Within hybrid DFT (HSE06), Au2SrSnCl6 (R-3, No. 148) is found to have a calculated electronic band gap of 3.40 eV. In experiments on Mg0.5Zn0.5O (alloy), the band gap is 4.5 eV (film). Within revPBE0, ordered Mg0.5Zn0.5O (Cmmm, No. 65) (-0.5% isotropic strain within the (001) plane) is found to have a calculated electronic band gap of 4.53 eV. ZrGeO4 (Cmmm, No. 65) ((001) in-plane biaxial strain of +3%, no out-of-plane cell relaxation) was studied in GAM, where its calculated electronic band gap equals 1.20 eV. D022 VPt3 (I4/mmm) (+2% biaxial strain in the (100) plane) was studied in hybrid DFT (HSE06), where its calculated electronic band gap equals 0.00 eV.